{"formula": "wolframite-type magnesium tungstate", "sg": "P2/c", "case": "S_O defect (next to 1 W), 1/16 substitution", "experiment": "undoped MgWO4 (wolframite, P2/c): band gap 4.06 eV (direct, optical absorption)", "xc": "r2SCAN+rVV10", "calculated max. energy gap near E_F [eV]": 2.695, "calculated gap between the highest occupied and lowest unoccupied levels [eV]": 2.695}
{"formula": "germanium diselenide", "sg": "I4̄2d", "case": "Se_Ge× defect, supercell size: 30 atoms", "experiment": "undoped GeSe2 (amorphous): optical gap 2.2 eV (optical absorption)", "xc": "evGW0@PBEsol", "calculated max. energy gap near E_F [eV]": 1.859, "calculated gap between the highest occupied and lowest unoccupied levels [eV]": 1.859}